Simulation summary

With r2SCAN meta-GGA, we obtain for an In atom (bonded to 5 O; 3.41 Å from the defect) at interstitial H (charge -1; as H on metal; nearest metals Ga at 1.6 Å, In at 2.6 Å, Zn at 2.7 Å, In at 3.4 Å and Ga at 3.6 Å) in InGaZnO4 in a low-density amorphous state at 4.75 g/cm³ (remark: not checked against measurements; a learned potential made the glass; usually not the lowest form at this charge; without the cell's charged background, about 0.2 eV higher per unit of positive charge; with the core hole its sign may differ) an initial-state In 1s binding-energy shift (relative to its element's mean in the defect-free film) of -0.09 eV and an initial-state In 1s binding-energy shift (relative to the same atom without the defect) of 0.00 eV.